Calculations on CrV4S8 (P63/mmc) with r2SCAN meta-GGA yield an rms thermal displacement of Cr atoms parallel to c at 298 K of 0.063 Å, an rms vibrational amplitude of chromium in a direction perpendicular to c at 298 K of 0.072 Å, an rms thermal displacement of V atoms parallel to c at 298 K of 0.070 Å, an rms vibrational amplitude of vanadium in a direction perpendicular to c at 298 K of 0.064 Å, an rms thermal displacement of S atoms parallel to c at 298 K of 0.074 Å and an rms vibrational amplitude of sulfur in a direction perpendicular to c at 298 K of 0.072 Å. Calculations on tetragonal CdZnSi₂As₄ (I4̄, #82) (at 600 K) with r2SCAN meta-GGA yield an upper cut-off frequency enclosing 50% of the integrated spectral thermal conductivity κ(ω) of 37 cm⁻¹ and an upper cut-off frequency enclosing 90% of the integrated spectral thermal conductivity κ(ω) of 109 cm⁻¹. With r2SCAN meta-GGA, we obtain for monoclinic Na₂Cu₂TeO₆ (C2/m, #12) (remark: without LO-TO splitting) a highest optical phonon frequency at Γ of 687 cm⁻¹. With r2SCAN+U, we obtain for KFe3(SO4)2(OH)6 (R-3m) an E_form of -1.6 eV per atom.